Computed values

| Formula | Space group | Case | Functional | Remark | Result |
|---|---|---|---|---|---|
| clean m-HfO₂(-111) | - | surface O atom (bonded to 2 Hf, and to C of the adsorbate; 0.1 Å above the adsorbate-free surface's top heavy atom) beside intact adsorbed CoCp(CO)2, coverage 0.76 per nm² | r2SCAN+rVV10 | - | shortest bond length O-Hf 2.12 Å; longest bond length O-Hf 2.34 Å; bond length O-C (to the adsorbate) 1.34 Å |
| zinc-blende SiGe | F-43m | B on Ge's site next to a vacancy of Ge, an ordered alloy, net spin 1 μB at charge 0 and 0 μB at charge -1 | HSE06 | the same atoms are lower as another defect; the spin is unsure; a lower electronic state was found; such energies were too low in their lab check | vertical emission energy if radiative (electron capture at charge 0) 0.43 eV; vertical photoionization energy (hole release from charge 0) 0.66 eV |
| corundum (aluminum(III) oxide) | - | gallium replacing aluminum next to carbon replacing aluminum, charge +2, spin 1/2, about C1 symmetry, nucleus: O with 3 Al at 1.77 to 1.87 Å, 2.74 Å from the atom with the most spin | r2SCAN on HSE06 geometries | - | quadrupole coupling eQVzz/h of ¹⁷O 3.71 MHz; net spin on the atom (in its Voronoi cell) 0.029 electrons |
| In₂O₃(111) (bixbyite, clean surface) | - | F atom (in FXe; bonded to Xe) of reacted XeF2 (split into FXe (on O) and F (on In)), coverage 0.56 per nm² | PBEsol ΔSCF on r2SCAN+rVV10 geometries | its lab check passed, but had no case like this; other products may be lower; less sure, as electrons probably drifted into a level that the hole pulls down; a charge-transfer final state, so the main line may lie higher | core-level F 1s binding energy (from the vacuum level of the adsorbate-free surface, calibrated to one measured line) 688.82 eV |
| free-standing (110) slab of tetragonal (P42/nmc) Hf₀.₅Zr₀.₅O₂ with 6 cation layers | - | indexed on a 3.6 × 3.6 × 5.2 Å cell, Hf and Zr in alternate planes, with 1 HF taken up on each face per 26 Å² cell | HSE06 on r2SCAN+rVV10 geometries | not checked against measurements; the bare film is only metastable; it may have no barrier to the lower form; sensitive to the arrangement of H; only metastable | change in ionisation energy from the bare film (from the bulk band edge, mean of both faces) -0.01 eV |
| Ru | P63/mmc | Cu-C pair (Cu on Ru's site and interstitial C), 96-site supercell, 1.96 Å apart, sharing 4 host neighbours, C beside 5 Ru | RPBE on rescaled r2SCAN geometries | not checked against measurements | binding energy (positive if they attract) 0.140 eV |
| gas-phase abstraction Ni(Me-amd)2 + CH3 → Ni(CH3NC(CH3)NCH2)(Me-amd) + CH4 | - | Me-amd: N,N'-dimethylacetamidinate | transition-state theory with Eckart tunneling on PBE0-D3(BJ)//ωB97X-D3(BJ) | not checked against measurements | log10 of the rate constant in cm³ molecule⁻¹ s⁻¹ (100 °C, high-pressure limit) -14.2; log10 of the rate constant in cm³ molecule⁻¹ s⁻¹ (200 °C, high-pressure limit) -13.9; log10 of the rate constant in cm³ molecule⁻¹ s⁻¹ (300 °C, high-pressure limit) -13.7; log10 of the rate constant in cm³ molecule⁻¹ s⁻¹ (400 °C, high-pressure limit) -13.5 |
| a-In–Ga–Zn–O with cation ratio In:Ga:Zn = 3:1:2 | - | O atom (neighbours Zn at 1.92 Å (which has 4 O), Ga at 2.06 Å (5 O), In at 2.11 Å (6 O), In at 2.12 Å (6 O)), defect-free, quenched sample 7, 1 eV broadening, energy scale calibrated to ZnO's measured peak | LAK with a full core hole on r2SCAN geometries | not checked against measurements; a learned potential made the glass | peak cross-section of the O K-edge absorption (1st of 3 peaks) 0.97 Mb; peak cross-section of the O K-edge absorption (2nd of 3 peaks) 0.92 Mb; peak cross-section of the O K-edge absorption (3rd of 3 peaks) 0.35 Mb |
| Ge(100)-2×1 with the dangling bond of every dimer atom saturated by one Br | - | etch step (*Ge)2(*GeBr)GeBr + F2(g) → (*Ge)2GeBrF + *GeBrF (F2 breaking the Ge-Ge dimer bond), 1.28 nm² cell | r2SCAN+rVV10 | - | change in the cell's outward dipole (after the step, with any gaseous product gone, from the surface before the step) -0.04 e Å |
| Nb_Hf in the TiN(001)/a-HfO₂/TiN(001) stack | - | 2.1 Å from the electrode's outer plane at interface 1, at a site bonded to 1 N + 5 O, 8.6×10¹³ per cm² | GGA-PBEsol | one site in one model | number of Bader electrons that the electrode gains from the defect -0.25; Bader charge of the Nb atom 2.08 e |
| LaF3(0001) | - | ligand transfer F* + SiF2Cl2 → Cl* + SiF3Cl, which hands Cl to a top La atom (originally bonded to 9 F), 1.33 nm² cell | ωB97M-V//r2SCAN+rVV10 | r2SCAN+rVV10 missed its lab check on barriers; a higher saddle may lie on the way; a more strongly bound state lies off this path; other bonds change too | overall barrier (largest rise from any state to a later one, desorption included) 0.53 eV |
| aluminium arsenide | F-43m, no. 216 | Fe_Al at the Al core of the 90° Shockley partial dislocation, Burgers vector 1/6⟨112⟩, line along ⟨110⟩, glide plane (111), core structure: glide set, with the double-period reconstruction, one defect per 16.1 Å of line | HSE06 on r2SCAN geometries | the same calculation in r2SCAN missed its lab check in Si; includes the potential of a charged line, which depends on the cell | binding energy to the dislocation (positive if they attract, Fermi level at mid-gap, charge +1 at the core and -1 in the bulk) 0.75 eV; binding energy to the dislocation (positive if they attract, charge -1) 0.06 eV |